First-principles data

* PbS (Cmcm), scheme: MBD-FI, parts: layers: HSE06 without dispersion (on r2SCAN+rVV10's structures) exfoliation energy in HSE06 without a dispersion term 4.5 meV/Å²
* SiSe (Cmc21), scheme: MBD, parts: layers: HSE06 without dispersion (on r2SCAN+rVV10's structures) exfoliation energy in HSE06 without a dispersion term -1.6 meV/Å²
* Sb2OSe2 (C2/m), scheme: MBD-FI, parts: layers: HSE06 without dispersion (on r2SCAN+rVV10's structures) exfoliation energy in HSE06 without a dispersion term 3.9 meV/Å²